First-principles data

| crystal | space group | case | method | remark | result | experiment |
|---|---|---|---|---|---|---|
| orthorhombic Cd2Sn2SeTe3 | Cmmm, orthorhombic | on the lattice of Sn2Ge2SeTe3 | DFT (PBEsol) | - | DOS within ~0.2 eV of E_F 0.237 states/eV per atom | - |
| PbAl2SnO6 | P4/mmm | - | rSCAN | - | DOS within ~0.2 eV of E_F 0.193 states/eV per atom | - |
| orthorhombic Cu2Ag2EuBaGe4 | C222, orthorhombic | +2% uniaxial strain along [001] | HSE06 hybrid DFT | doubtful | DOS within ~0.2 eV of E_F 0.305 states/eV per atom | - |
| orthorhombic Ni2PdB | Cmcm, orthorhombic | -1% biaxial strain in the (001) plane | BLYP | - | DOS within ~0.2 eV of E_F 0.589 states/eV per atom | - |
| hexagonal HoSH | P-6m2, hexagonal | - | DFT (PBEsol) | - | DOS within ~0.2 eV of E_F 2.304 states/eV per atom; Fermi velocity averaged over the Fermi surface 0.345 10⁵ m/s; spin polarisation near the Fermi level -97.75 %; largest on-site spin moment 3.796 μB | - |
| SnMoS2Se2 | Pm | - | r2SCAN meta-GGA | - | DOS within ~0.2 eV of E_F 0.291 states/eV per atom | - |
| tetragonal Ni5Fe2Mo | I4/mmm, tetragonal | - | r2SCAN meta-GGA | doubtful | DOS within ~0.2 eV of E_F 0.809 states/eV per atom; spin polarisation near the Fermi level -34.96 %; Voigt–Reuss–Hill shear modulus 87.34 GPa; polycrystalline Young's modulus (Hill) 230.2 GPa; C11 363.0 GPa; C12 90.57 GPa | - |
| TaNb4TiC3 | Cm | - | DFT (PBEsol) | - | DOS within ~0.2 eV of E_F 0.329 states/eV per atom | - |
| LuCu2Al3 | P6/mmm | - | r2SCAN meta-GGA | - | DOS within ~0.2 eV of E_F 0.238 states/eV per atom | - |
| cubic NbTaCaBaO6 | F-43m, cubic | +1% uniaxial strain along [001] | AM05 | - | DOS within ~0.2 eV of E_F 0.258 states/eV per atom | - |
| cubic PtCo4Fe | F-43m, cubic | on the lattice of NbCo4Pt | r2SCAN meta-GGA | - | DOS within ~0.2 eV of E_F 0.821 states/eV per atom; spin polarisation near the Fermi level -65.91 %; Voigt–Reuss–Hill shear modulus 60.73 GPa; polycrystalline Young's modulus (Hill) 162.3 GPa; C11 238.5 GPa; C12 129.1 GPa | - |
| orthorhombic Sn4Pd | Ccce, orthorhombic | +1% uniaxial strain along [100] | LAK | doubtful | DOS within ~0.2 eV of E_F 0.365 states/eV per atom | - |
| rhombohedral rhenium hexafluoride | R-3, rhombohedral | on the lattice of MnF6 | DFT (PBEsol) | - | DOS within ~0.2 eV of E_F 0.945 states/eV per atom; spin polarisation near the Fermi level 99.91 %; largest on-site spin moment 0.832 μB | - |
| tetragonal Ga5CoSc | P4/mmm, tetragonal | - | HSE06 hybrid DFT | - | DOS within ~0.2 eV of E_F 0.236 states/eV per atom | - |
| tetragonal Sc5Sb4Se | I4/m, tetragonal | +0.75% uniaxial strain along [100] | DFT-LDA | - | DOS within ~0.2 eV of E_F 0.294 states/eV per atom | - |
| tetragonal Au8Mo | I4/mmm, tetragonal | - | r2SCAN meta-GGA | - | DOS within ~0.2 eV of E_F 0.544 states/eV per atom; spin polarisation near the Fermi level -7.11 %; largest on-site spin moment 2.494 μB | - |
| cubic ZnIrBa2Se6 | Fm-3m, cubic | - | WC | - | DOS within ~0.2 eV of E_F 1.404 states/eV per atom | - |
| tetragonal In2Li4YCe | P4/mmm, tetragonal | - | DFT (PBEsol) | doubtful | DOS within ~0.2 eV of E_F 1.318 states/eV per atom; largest on-site spin moment 0.831 μB | - |
| tetragonal Ga2In3P5 | P4/mmm, tetragonal | - | DFT (PBEsol) | doubtful | DOS within ~0.2 eV of E_F 0.348 states/eV per atom | - |
| cubic silver | Im-3m, cubic | - | r2SCAN meta-GGA | - | DOS within ~0.2 eV of E_F 0.271 states/eV per atom; Fermi velocity averaged over the Fermi surface 14.44 10⁵ m/s | - |
| rhombohedral GaAgMgBa | R3m, rhombohedral | +2.4% uniaxial strain along [0001] | DFT-LDA | - | DOS within ~0.2 eV of E_F 0.643 states/eV per atom; Fermi velocity averaged over the Fermi surface 3.708 10⁵ m/s | - |
| Hf3Fe4In | R-3m | - | r2SCAN meta-GGA | - | DOS within ~0.2 eV of E_F 0.856 states/eV per atom | - |
| rhombohedral Sn2Pt4MgSr | R-3m, rhombohedral | +1% uniaxial strain along [0001] | DFT-LDA | - | DOS within ~0.2 eV of E_F 0.357 states/eV per atom | - |
| trigonal IrBaGeO6 | P312, trigonal | +2% biaxial strain in the (0001) plane | DFT (PBEsol) | - | DOS within ~0.2 eV of E_F 0.635 states/eV per atom; spin polarisation near the Fermi level 33.96 %; largest on-site spin moment 0.882 μB | - |
| tetragonal GaNi2Ti | P4/mmm, tetragonal | +1.6% biaxial strain in the (001) plane, other dimensions held | LAK | - | DOS within ~0.2 eV of E_F 0.741 states/eV per atom; Fermi velocity averaged over the Fermi surface 2.704 10⁵ m/s | - |
| corundum-type vanadium sesquioxide | - | - | OFR2 | - | DOS within ~0.2 eV of E_F 0.658 states/eV per atom; spin polarisation near the Fermi level 98.86 %; largest on-site spin moment 1.871 μB | ordered moment = 1.2 μB (for V) |
| tetragonal Bi4Hf5 | I4/m, tetragonal | +1.6% biaxial strain in the (001) plane, other dimensions held | r²SCAN+rVV10 | - | DOS within ~0.2 eV of E_F 0.885 states/eV per atom | - |
| monoclinic Pt3ZrGe2Si2 | Pm, monoclinic | - | HSE03+SOC | - | DOS within ~0.2 eV of E_F 0.338 states/eV per atom | - |
| Co3CuSn4 | P3m1 | - | rVV10 | doubtful: it relaxed to a cell whose proportions differ from the given one's by over 8% | DOS within ~0.2 eV of E_F 1.069 states/eV per atom; spin polarisation near the Fermi level -44.25 %; largest on-site spin moment 1.609 μB | - |
| hexagonal In3AgIr2Y3 | P-62m, hexagonal | at 2 GPa | HSE06 hybrid DFT | - | DOS within ~0.2 eV of E_F 0.473 states/eV per atom | - |
| Co2Ni7 | P-31m | - | LDA+SOC | - | DOS within ~0.2 eV of E_F 1.327 states/eV per atom; largest on-site spin moment 1.592 μB; maximum absolute m_orb over all atomic sites 0.063 μB | - |
| rhombohedral AlCu2Eu | R-3m, rhombohedral | - | r2SCAN meta-GGA | - | DOS within ~0.2 eV of E_F 0.851 states/eV per atom; Fermi velocity averaged over the Fermi surface 3.497 10⁵ m/s; spin polarisation near the Fermi level 52.52 %; Voigt–Reuss–Hill shear modulus 31.13 GPa; polycrystalline Young's modulus (Hill) 79.61 GPa; C11 148.5 GPa | - |